Simulation summary

| Crystal | Space group | System | Functional | Order–disorder temperature TOD from a cluster expansion fitted to ML-potential energies and scaled to DFT [K] | Antisite fraction at 1000 K (MLIP cluster expansion scaled to DFT) [%] | DFT-scaled ordering energy (ML potential cluster expansion) [meV/atom] |
|---|---|---|---|---|---|---|
| TaHf₄N₄ | I4/m, no. 87 | pair: Hf Ta | PET-MAD scaled to r²SCAN, in a cluster expansion on structures that the potential relaxed and DFT didn't | 2510 | 2.6 | 61 |
| Ag3Hg2In3Te8 | P-4 | pair: Ag Hg | PET-MAD scaled to r²SCAN+rVV10, in a cluster expansion on structures that the potential relaxed and DFT didn't | 850 | 27.4 | 20 |